Simulation summary

With ωB97M-V//ωB97X-D3(BJ), we obtain for the gas-phase dissociation Zr(CH2tBu)Cl3⁺ (rearranged) → ZrCl3⁺ + CH2tBu (remark: not checked against measurements) a reaction energy for dissociation at 0 K of 2.09 eV.